Computed values

crystal, system, functional, remark, result
Si(111) with H termination away from the reaction site, "reaction Cl* + H* → HCl(g) (recombinative desorption) at two neighbouring top atoms (Si-Cl and Ge-H), 1.15 nm² cell", r2SCAN+rVV10, "this method missed its lab check on barriers; a state with two lone dangling bonds may have a lower, spin-polarized form; the saddle may be that of another motion", "activation energy 2.70 eV; barrier for the back reaction of the adsorbed products 0.03 eV; max(Ej − Ei) over all states i and later states j of the reaction path, including the desorbed state 2.93 eV"
Si(100)-(2×1):Cl with one Cl on each dimer atom, "etch step Cl(g) → Cl (on its neighbour Si), with the surface's Ge-Si (the named bond) parted (the first reaction of Cl• near the Ge-Si dimer bond of (*Si)2(*SiCl)GeCl; Ge in place of the reacting Si atom), 1.18 nm² cell", rev-vdW-DF2//r2SCAN+rVV10, r2SCAN+rVV10 missed its lab check on barriers; another bond may react more easily; its electronic state is in doubt; semilocal DFT tends to lower or remove radicals' barriers; the etchant has already bound at the start; the path was followed in a higher electronic state; the saddle may be that of another motion, barrier height above an intermediate 0.21 eV